anatase (O<sub>2</sub>Ti), Cu<sub>Ti</sub>, charge -2, spin 1/2, about C2v symmetry, nucleus: O with 2 Ti at 1.83 to 1.84 Å and 1 Cu at 2.24 Å, 2.24 Å from the atom with the most spin
functional: r²SCAN on HSE06 geometries
remark: in a test radical the isotropic part was over 25% off the all-electron value
isotropic ¹⁷O hyperfine coupling a: -6.09 MHz
axial ¹⁷O hyperfine coupling b (A∥ = a + 2b): -3.71 MHz

alpha-quartz O<sub>2</sub>Si (space group P3<sub>2</sub>21), Zr<sub>Si</sub>–O<sub>i</sub> pair, charge +2, spin 1, about C1 symmetry, nucleus: O with 2 Si at 1.62 Å, 2.85 Å from the atom with the most spin
functional: HSE
isotropic ¹⁷O hyperfine coupling a: -2.16 MHz
axial ¹⁷O hyperfine coupling b (A∥ = a + 2b): -1.10 MHz
quadrupole coupling eQVzz/h of ¹⁷O: -5.34 MHz
field-gradient asymmetry η: 0.30
net spin on the atom (in its Voronoi cell): 0.009 electrons
net s spin on the atom (in its PAW sphere): 0.001 electrons

baddeleyite-type HfO<sub>2</sub>, H<sub>i</sub>–H<sub>i</sub> pair, charge -1, spin 1/2, about Ci symmetry, nucleus: O with 3 Hf at 2.04 to 2.10 Å and 2 H at 2.10 to 2.30 Å, 2.1 Å from the atom with the most spin, mean of 2 alike
functional: DD-PBE0 on HSE06 geometries
remark: this charge is never the stable one
isotropic ¹⁷O hyperfine coupling a: -4.39 MHz
axial ¹⁷O hyperfine coupling b (A∥ = a + 2b): -1.41 MHz
quadrupole coupling eQVzz/h of ¹⁷O: 1.12 MHz
net spin on the atom (in its Voronoi cell): 0.011 electrons

bixbyite In<sub>2</sub>O<sub>3</sub>, Fe<sub>In</sub>, charge +2, spin 3/2, on the In site with 6 O at a mean 2.18 Å, about S6 symmetry, nucleus: O with 4 In at 2.11 to 2.25 Å, 4.02 Å from the atom with the most spin, mean of 6 alike
functional: r²SCAN on HSE06 geometries
remark: in a test radical the isotropic part was over 25% off the all-electron value
isotropic ¹⁷O hyperfine coupling a: -0.51 MHz
axial ¹⁷O hyperfine coupling b (A∥ = a + 2b): -0.45 MHz

α-Al<sub>2</sub>O<sub>3</sub>, Zr<sub>Al</sub>, charge -1, spin 1, about C3 symmetry, nucleus: O with 4 Al at 1.84 to 2.00 Å, 3.2 Å from the atom with the most spin, mean of 3 alike
functional: DD-PBE0 on HSE06 geometries
isotropic ¹⁷O hyperfine coupling a: -5.72 MHz
axial ¹⁷O hyperfine coupling b (A∥ = a + 2b): -0.77 MHz
quadrupole coupling eQVzz/h of ¹⁷O: 2.24 MHz
net spin on the atom (in its Voronoi cell): 0.021 electrons

β-Ga2O3 (space group C2/m), F on O's site next to a vacancy of Ga, charge -1, spin 1/2, on the Ga site with 4 O at a mean 1.84 Å and the O site with 3 Ga at a mean 1.91 Å, about Cs symmetry, nucleus: O with 2 Ga at 1.97 to 1.98 Å, with the most spin
functional: PBEsol on HSE06 geometries
isotropic ¹⁷O hyperfine coupling a: -26.1 MHz
axial ¹⁷O hyperfine coupling b (A∥ = a + 2b): -108 MHz
quadrupole coupling eQVzz/h of ¹⁷O: -10.5 MHz
net spin on the atom (in its Voronoi cell): 0.745 electrons

rutile SnO2 (space group P42/mnm), N on O's site, charge +2, spin 1/2, about C1 symmetry, nucleus: O with 3 Sn at 2.07 to 2.09 Å, 2.55 Å from the atom with the most spin
functional: r²SCAN on HSE06 geometries
remark: this charge is never the stable one; in a test radical the isotropic part was over 25% off the all-electron value
isotropic ¹⁷O hyperfine coupling a: -7.89 MHz
axial ¹⁷O hyperfine coupling b (A∥ = a + 2b): -10.6 MHz

zircon-type HfO<sub>4</sub>Si, V<sub>Hf</sub>–V<sub>O</sub> pair, charge -3, spin 1/2, about Cs symmetry, nucleus: O with 1 Si at 1.58 Å and 1 Hf at 1.97 Å, 3.5 Å from the atom with the most spin, mean of 2 alike
functional: r²SCAN on HSE06 geometries
remark: in a test radical the isotropic part was over 25% off the all-electron value
isotropic ¹⁷O hyperfine coupling a: -4.17 MHz
axial ¹⁷O hyperfine coupling b (A∥ = a + 2b): -1.51 MHz